First-principles data

crystal  symmetry  theory  remark  result
As4CsFe4  Cmmm  r2SCAN  -  largest atomic moment 2.72 μB; magnetisation 0.00 T; size of the spin polarisation at Fermi level 0.0 %; lead of parallel spins over the best other order -235 meV per magnetic atom
IrK4O3Te  P42/mmc  r2SCAN  -  density 2.99 g/cm³; cohesive energy 3.54 eV/atom; states at Fermi level 0.132 per eV per atom
CdMn4Se5  I-4  a study of an altermagnet's splitting in HSE06 (with r2SCAN+rVV10's k-mesh correction)  from a coarse k-mesh  mean altermagnetic splitting in HSE06 0.050 eV
Ag2BaSnTe4  I222  r2SCAN  -  volume 35 Å³ per atom